Computed values

According to TM, ZrTaNb2 (Fm-3m) has a density of states within about 0.2 eV of the Fermi level of 1.656 states/eV per atom and a mean Fermi velocity of 4.428 10⁵ m/s.
At the PET-OMAD-S (machine-learned potential) level, Pb2Ge3 (C2/m, #12) shows a shear modulus (Hill average) of 18.46 GPa, a Young's modulus (Hill average) of 48.53 GPa, a Poisson's ratio (Hill average) of 0.314, a longitudinal speed of sound in a polycrystal of 3.095 km/s, a transverse speed of sound in a polycrystal of 1.611 km/s and an elastic Debye temperature of 173.7 K.
At the MN12-SX level, calcite calcium carbonate (R-3c, #167) ((10-10)-plane biaxial strain: +2.25%, cell clamped out of plane) shows a theoretical smallest direct gap of 7.107 eV.
At the r2SCAN+SOC level, Au5Cd (P-62m, #189) shows a density of states within about 0.2 eV of the Fermi level of 0.273 states/eV per atom.
According to HSE06, CoAgNi4Ga2 (I4/mmm, #139) has an energy of formation of -0.16 eV/atom.
At the LDA level, Sc4Sb3Se (Pm-3m, #221) shows a Poisson's ratio (Hill average) of 0.263, a longitudinal speed of sound in a polycrystal of 4.987 km/s, a transverse speed of sound in a polycrystal of 2.829 km/s and an elastic Debye temperature of 331.5 K.
At the r²SCAN level, Ag3Cd2BiO6 (C2/m, #12) ((010) biaxial strain, ε = -2%) shows a lattice constant a of 5.718 Å, a lattice constant b of 10.37 Å, a lattice constant c of 6.553 Å, a density of 7.661 g/cm³, a mean distance to the nearest neighbour of 2.085 Å and a shortest distance from Bi to its first shell of neighbours of 2.101 Å.
At the r²SCAN level, SnGe3Se2Te2 (Cm, #8) shows a lowest optical phonon at the zone centre (negative if imaginary) of 54.44 cm⁻¹.